DFT results

compound	symmetry	case	method	remark	result
BaIrP	Cmce	-	BEEF-vdW	-	calculated band gap 0.00 eV
Cs2Zn3S4	Ibam	neutral Cs vacancy, 36-atom cell, from the pure elements	r²SCAN	-	defect formation energy 3.73 eV
SrPdAgSi2	I-4m2	-	HISS	-	density of states within about 0.4 eV of the Fermi level 0.330 states/eV per atom
VTe3	P21/m	-	HSE06+D3(BJ)	-	largest spin moment on one atom 1.418 μB
BaRhTeO6	P312	-	WC	-	calculated band gap 0.00 eV
L12 TiIr3	Pm-3m	W substituting for Ti, 1 in 8	rVV10	doubtful: it includes the strain energy of another functional's geometry	substitution energy 1.18 eV
SrVSi2O7	Cmcm	S-on-O substitution (site 4 of 4), 1 of 28 replaced	r²SCAN	-	substitution energy 4.08 eV
HfTiSi	Pnma	(010) surface plane, 7.3 Å slab	PBEsol	-	calculated band gap 0.00 eV
Y4PdCu2Zn	R-3m	-	SevenNet-l3i5 (machine-learned potential)	-	elastic constant C44 20.92 GPa; Poisson's ratio (Hill average) 0.364; longitudinal speed of sound in a polycrystal 3.950 km/s; transverse speed of sound in a polycrystal 1.826 km/s; elastic Debye temperature 219.3 K
Na5GaGe2	P21/m	(100) surface plane, 11.1 Å slab	HISS	-	calculated smallest direct gap 0.784 eV
WRh8	-	(110) surface slab, approximately 11 Å thick, {100} in cubic notation, with palladium replacing the outermost rhodium	HSE06	-	calculated band gap 0.00 eV
Sr3InCrO6	R-3c	-	evGW0@r²SCAN	not the ground state	calculated widest gap near the Fermi level 2.946 eV; calculated gap between filled and empty levels 2.946 eV
Ge5Si2C	Cmm2	-	GFN1-xTB (tight binding)	-	density of states within about 0.4 eV of the Fermi level 0.251 states/eV per atom
CaMgCu	P4/nmm	Au-on-Cu substitution, 12.5% Au doping	r²SCAN	doubtful: the k-mesh, or the interpolation on it, may be too coarse	lattice constant a 4.263 Å; lattice constant c 7.653 Å; mean distance from the doped site to its 4 nearest neighbours 2.808 Å
InAlTe3	R3m	Ga substituting for Al, 1 in 7	r²SCAN+SOC	-	density of states within about 0.4 eV of the Fermi level 0.078 states/eV per atom
Nb2VSi2	P4/mbm	(100) surface plane, 13.0 Å slab	HSE06	-	work function 4.11 eV